{"compound": "wurtzite aluminum nitride", "system": "B–H complex (B_Al–Hᵢ), spin magnetic moments of 1 and 0 μB in charge states 0 and -1, respectively, metastable in charge state -1", "method": "HISS", "remark": "one charge is never the lowest (negative U)", "mass-weighted displacement ΔQ between the charge states (0/-1) [amu^½ Å]": 1.53, "largest displacement of an atom between the charge states (0/-1) [Å]": 0.16}
{"compound": "wurtzite gallium nitride", "space_group": "P6₃mc", "system": "P–F complex (P_N–Fᵢ), net magnetization 0 μB (q = +1), 1 μB (q = 0)", "method": "HSE06", "remark": "one charge is never the lowest (negative U)", "mass-weighted displacement ΔQ between the charge states (+1/0) [amu^½ Å]": 6.05, "largest displacement of an atom between the charge states (+1/0) [Å]": 0.82}
{"compound": "zircon (ZrSiO₄)", "system": "N substitutional on O, net magnetization 0 μB (q = +1), 1 μB (q = 0)", "method": "HISS", "remark": "one charge is never the lowest (negative U); the same atoms are lower as another defect", "mass-weighted displacement ΔQ between the charge states (+1/0) [amu^½ Å]": 5.57, "largest displacement of an atom between the charge states (+1/0) [Å]": 0.91}
{"compound": "H_i near the nitrided SiO₂/4H-SiC(11-20) interface", "system": "4H-SiC side of interface 1, 3.7 Å deep, C_1Si_1 in the +1 state, Si_3 in the -1 state", "method": "HSE06", "remark": "one site in one model; this method missed its lab check; includes rebonding", "mass-weighted displacement ΔQ between the charge states (+1/-1) [amu^½ Å]": 2.6}